- transition state of the gas-phase protolysis V(N(CH3)2)4 + CH3OH → V(N(CH3)2)3(CH3O) + HN(CH3)2, doublet PES: ωB97X-D3(BJ) imaginary frequency magnitude 758 cm^-1, sum of Hirshfeld charges on the atoms of the first reactant 0.02 e, net unpaired spin population on the atoms from the first reactant 0.97
- amorphous-Al2O3/SnO(001) stack, Al atom (bonded to 4 O at 1.87 to 1.94 Å and 1 Sn at 2.66 Å; 1.3 Å from the defect's centre; 0.6 Å into the amorphous Al2O3 from the interface) at a regular Sn-Al bond with added H (charge +1; 0.3 Å into the SnO from the interface) in a stack: r2SCAN ΔSCF on HSE06+D3(BJ) geometries (remark: atoms' shifts narrowly missed their lab check; one small model of the interface; the passivant doesn't stay bonded at the defect; the named bond stays whole, and another breaks; the frozen core made Al's shifts 12% off in test molecules) ΔBE(Al 2p) vs. the interior mean of defect-free amorphous Al2O3 0.62 eV
- bare tetragonal SrTiO3(001), SrO-ended, ordered monolayer of the amine C6H7N (R-NH2 → RNH2*, R = phenyl): r2SCAN+rVV10 on rev-vdW-DF2 geometries (remark: not checked against measurements; a small difference, which magnifies errors; at one density or more, protons moved, so the layer isn't quite the equation's product) grafting energy per additional molecule between grafting densities of 2.20 and 3.30 nm⁻² (negative = favourable) -0.9 eV, grafting energy per additional molecule between grafting densities of 3.30 and 4.95 nm⁻² (negative = favourable) -1.0 eV
- Ge vacancy near the interface of HfO2/SiO2 on Si0.5Ge0.5(001) strained in-plane to Si, 1.7 Å into the Si0.5Ge0.5 from interface 1, the upper (001) face of Si0.5Ge0.5 against SiO2, site bonded to 4 Si: HSE (remark: one site in one model; the defect moves or rebonds away from this site) total spin magnetisation in charge state +1 1 Bohr magnetons, shortest Si-Si distance across the vacancy in charge state +1 2.39 angstrom, Hirshfeld spin moment of the Si atom carrying the most spin, charge state +1 0.52 Bohr magnetons
- α-Al2O3, carbon-for-aluminum substitution complexed with a magnesium-for-aluminum substitution, charge +2, spin 1, about C1 symmetry, nucleus: Mg with 6 O at 1.94 to 2.25 Å, part of the defect, 1.97 Å from the atom with the most spin: PBEsol on HSE06 geometries (remark: the sign means little, as η is near 1) C_Q(²⁵Mg) 6.49 MHz
- anatase TiO2 (101) (bulk I41/amd, free-standing slab, 6 cation layers), 2×1 cell with bare faces: 2 La substituted for Ti, 1 V_O, 39 Å² cell, dopant layer = 2nd cation layer from the surface: r2SCAN on r2SCAN+rVV10 geometries (remark: not checked against measurements) solution energy (taking up hexagonal La2O3 and giving off rutile TiO2) 0.432 eV per La, change in the vacuum level difference across the slab relative to the undoped slab (surface closer to the dopants minus surface farther away) -0.33 eV
- antipolar Pbca phase of Hf0.5Zr0.5O2 with Sr substituted on 6.25% of the cation sites and 3.12% of the O sites vacant for charge compensation, lattice-matched to the polar phase's (111) plane under -2% biaxial strain, own minimum-energy orientation, cation disorder from a single Hf15Zr15Sr2O62 SQS: r2SCAN+rVV10 volume per cation site 33.25 Å3, σ_in-plane, mean (+ tensile, − compressive) -5.9 GPa
- gas-phase dissociative electron attachment e⁻ + CoCp(CO)(thf) → CoCp(thf)⁻ (as loosely held pieces) + CO, thf: tetrahydrofuran: ωB97M-V//ωB97X-D3(BJ) (remark: not checked against measurements; a ground state's spin is unsure) thermodynamic threshold (T = 0 K) 1.47 eV
- SrHfO3 perovskite with 1 W on Hf sites and 1 strontium vacancy per 8 f.u., most stable of the configurations tested, unstressed, P1 space group: r2SCAN+rVV10 (remark: not checked against measurements) theoretical band-gap energy 2.88 eV
- clean β-Si3N4(0001) slab, Si atom (bonded to 4 C) of intact adsorbed SiMe4, adsorption density 0.67 nm⁻²: r2SCAN+rVV10 (remark: the surface is metastable, as it has a lower form; at best metastable, as a reacted form is lower) smallest bond length d(Si–C) 1.85 angstrom, longest Si-C bond distance 1.98 angstrom, height above the topmost non-hydrogen atom of the adsorbate-free surface 2.9 angstrom
- O vacancy next to 2 substitutional N on 2 neighboring O sites, near the interface of amorphous HfO2 on amorphous In2O3, distance from interface 1 into the amorphous In2O3: 1.3 Å: r²SCAN (remark: one site in one model; one charge is only metastable; the defect moves or rebonds away from this site; a nearby site is lower; a lower state of another sort isn't counted; an unsure charge correction; the same calculation in HSE06 missed its lab check) +5/+4 trap level above the valence band edge of amorphous In2O3 3.19 eV
- wurtzite GaN (#186), magnesium-for-gallium substitution complexed with a gallium monovacancy, total magnetic moment 0 μB for q = 0 and 1 μB for q = -1, metastable configuration at q = -1: HSE (0/-1) charge transition level above the VBM 1.90 eV, (0/-1) charge transition level below the CBM 1.32 eV
- zinc-blende GaP (F-43m), Ta on Ga's site, net spin 0 μB at charge +2 and 1 μB at charge +1: HISS (remark: such values missed their lab check) lattice relaxation energy in charge state +2, starting from the relaxed structure of charge state +1 0.16 eV, electron–phonon coupling strength (Huang–Rhys factor) in charge state +2, from the geometry of charge state +1 5.6, effective phonon energy at charge +2, +2/+1 configuration coordinate 26 meV, lattice relaxation energy in charge state +1, starting from the relaxed structure of charge state +2 0.16 eV, electron–phonon coupling strength (Huang–Rhys factor) in charge state +1, from the geometry of charge state +2 5.5, effective phonon energy at charge +1, +2/+1 configuration coordinate 27 meV
- an O vacancy near the interface of HfO2/SiO2 on Si(110), 1.2 Å into the amorphous SiO2 from interface 1, the upper (110) face of Si against SiO2, at a site bonded to 2 Si, Fermi level at the VBM of Si, against O2 molecules: r²SCAN (remark: one site in one model; not checked against measurements) defect formation energy E_f for q = +2 6.64 eV, defect formation energy E_f for q = -1 6.47 eV
- one H atom captured in an O vacancy in a-InSnZnO_x (In:Sn:Zn = 1:1:1), mean of the values at the individual sites: HISS (remark: a learned potential made the glass; not checked against measurements; some of its traps are shallow in r2SCAN, and may ionise in a larger cell; at some sites another trap is over 1 eV lower) (+1/-1) charge transition level below the CBM -0.59 eV, (+1/-1) charge transition level below the conduction band minimum, after any downhill hop in each charge state -0.69 eV
- gas-phase reaction Rh(Me-amd)(C2H4)2 → Rh(Me-amd)(C2H4) + C2H4, Me-amd: N,N'-dimethylacetamidinato: a collision-limit estimate on CCSD(T)//PBE0-D3(BJ) (remark: not checked against measurements) upper bound on log10(k∞/s⁻¹) at 200 °C 0.4
- cristobalite-like GeSe2 (#122), bismuth-for-germanium substitution: DD-RSH-CAM (remark: this method missed its lab check) maximum stable charge state 1 e, lowest stable net charge -1 e
- Mo3Si (#223), yttrium-for-silicon substitution, element-rich limits at μ_i = μ_i(pure element) or where a vacancy formation energy reaches zero, other compounds neglected: PBEsol on r2SCAN geometries (remark: not checked against measurements) heat of solution of bulk yttrium at the Mo-rich limit 3.00 eV, heat of solution of bulk yttrium at the Si-rich limit 4.48 eV
- nitrogen dangling bond with three Ga neighbours plus an added F atom, near the interface of SiO2 grown on the polar faces of GaN, 1.1 Å into the GaN from its (000-1) nitrogen-face interface with SiO2 (interface 2): HSE (remark: one site in one model; this method missed its lab check) isotropic HFCC (17O) of the atom with the largest spin population, charge state +1 -47.7 MHz
- Mo3Al (#223), sodium-for-aluminum substitution: r²SCAN Bader charge on Na 0.69 e, Na magnetic moment 0 Bohr magnetons, V_rel 2.8 Å3, d_min(Na-Mo) 2.79 angstrom
- amorphous In-Ga mixed oxide with a molar In-to-Ga ratio of 1:5, O atom (bonded to 1 In and 2 Ga; 2.77 Å from the defect) at interstitial H (charge -1; as H on metal; nearest metals Ga at 1.6 Å, Ga at 2.9 Å, In at 3.4 Å, In at 3.4 Å and Ga at 3.5 Å): r²SCAN (remark: not checked against measurements; a learned potential made the glass; usually not the lowest form at this charge; without the cell's charged background, about 0.2 eV higher per unit of positive charge; with the core hole its sign may differ) initial-state ΔBE(O 1s) vs. the O mean in the defect-free film -0.34 eV, initial-state ΔBE(O 1s) vs. the same atom without the defect -0.02 eV
- surface reaction CH3OH* → CH3O* + H* on the (211) face of iridium at an initial methylcyclopentadienyl (MeCp) coverage of 1.6 nm⁻², simulation cell of 1.82 nm² in the surface plane: RPBE//rev-vdW-DF2 (remark: the clean surface's cell may differ in width) coverage-induced shift of the transition-state energy from its clean-surface value, both relative to the gas phase 0.06 eV
- InP (#216), (110) cleavage through a layer of interstitial H, H sheet, 2.03 per nm² or 1 per 2 primitive cells of the plane, charge-balanced cell, separation between atomic planes 2.09 Å apart, outermost atoms In and P on either side: r²SCAN (remark: not checked against measurements) segregation energy per H atom from the bulk to the relaxed fracture surface (negative for an embrittler) -1.42 eV, relaxed (W_sep − W_sep,pure)/W_sep,pure -32.1 %, relaxed work of separation W_sep (both surfaces combined) 0.976 J m-2
- Si(100)-2×1 surface with one OH and one H per dimer and all OH groups aligned on one side of the row, reaction O-H* + O-Ta(NMe2)4* → (O)2Ta(NMe2)3* + HNMe2 (later ligand exchange; following O-H* + Ta(NMe2)5 → O-Ta(NMe2)4* + HNMe2; the grafted Ta is bonded to one O of the surface), periodic cell with a 1.18 nm² cross section: r2SCAN+rVV10 (remark: may be largely strain) change in outward dipole moment per cell from the pre-reaction to the post-reaction surface (any gaseous product removed) -0.17 e Å
- amorphous In-Ga-Zn oxide (In:Ga:Zn = 3:1:1), In atom (bonded to 5 O; 2.47 Å from the defect) at an O vacancy (charge +2; the missing O was bonded to 4 In; nearest metals In at 2.2 Å, In at 2.4 Å, In at 2.5 Å, In at 2.8 Å and Zn at 3.3 Å): r²SCAN (remark: not checked against measurements; a learned potential made the glass; includes a lasting rearrangement of the glass; without the cell's charged background, about 0.2 eV higher per unit of positive charge; with the core hole its sign may differ) initial-state ΔBE(In 1s) vs. the In mean in the defect-free film -0.54 eV, initial-state ΔBE(In 1s) vs. the same atom without the defect -0.11 eV
- bare RuAl(110), ordered monolayer of the phosphonic acid C6H7O3P (R-PO(OH)2 → RPO3H* + ½ H2, R = phenyl), 3.19 molecules per nm², 2 per cell: r2SCAN+rVV10 on rev-vdW-DF2 geometries (remark: not checked against measurements; r2SCAN+rVV10's magnetism here may be an artefact) bare-substrate work function 4.81 eV
- Sn diffusion along the coincidence interface of Cu(111) with Ru(0001), commensurate 13:12 supercell, rotated 16.1°, with Ru strained -2.7%/-2.7%: GGA-PBEsol (remark: the same calculation in r2SCAN missed its lab check; an idealized interface) diffusion barrier of the Sn_CuV_Cu pair along [-101] 0.98 eV, diffusion barrier of the Sn_CuV_Cu pair along [1-21] 0.98 eV
- amorphous InGaZnO4 with a surface OH density of 6.9 nm⁻², band of the antisymmetric C-H stretch of CH3 bonded to Al (4 modes per cell) at the reacting site after the step O-H* + AlMe3 → O-AlMe2* + CH4, lateral cell size 1.2 nm²: rev-vdW-DF2 (remark: not checked against measurements; one small patch, and a learned potential made the glass; the product may have lower forms) I_IR per cell (E ⊥ surface) 20 km/mol
- decomposition of surface-bound HCOOH to surface-bound CHOH and O on Mo(321) with 9.0 coadsorbed CO per nm², simulation cell of 1.11 nm² in the surface plane: harmonic transition-state theory on RPBE//rev-vdW-DF2 (remark: the layer rearranges into a higher form than its reference, and a lower one may exist; the layer has a lower arrangement that the search missed; the barrier may be too high, as the path starts above the reactants' lowest state; the search may have missed a lower arrangement of the layer) log10(k_rev/s⁻¹) at 300 °C, per site at unit coverages 10.3
- amorphous Ga-Zn oxide (Ga:Zn = 1:2), O atom (bonded to 1 Ga and 3 Zn; 3.30 Å from the defect) at an O vacancy holding one H (charge +1; as H on metal; the missing O was bonded to 1 Ga and 2 Zn; nearest metals Ga at 1.7 Å, Zn at 1.9 Å, Zn at 3.3 Å, Zn at 3.3 Å and Ga at 3.3 Å): r²SCAN (remark: such values missed their lab check; a learned potential made the glass) ¹⁷O QCC (C_Q) -1.63 MHz, EFG asymmetry parameter η 0.83
- the reaction CH* → C* + H* on Al/Co-terminated CoAl(110): harmonic transition-state theory on optB88-vdW//rev-vdW-DF2 (remark: the same calculation in rev-vdW-DF2 missed its lab check on barriers) log10(k_rev/s⁻¹) at 300 °C, per site at unit coverages 3.9
- the reactant complex of the gas-phase oxidative addition NiCl2 + CH3OH → NiH(CH3O)Cl2, triplet: PBE0-D3(BJ)//ωB97X-D3(BJ) (remark: not checked against measurements) relative enthalpy ΔH at 298 K (isolated reactants taken as zero) -90.3 kJ mol⁻¹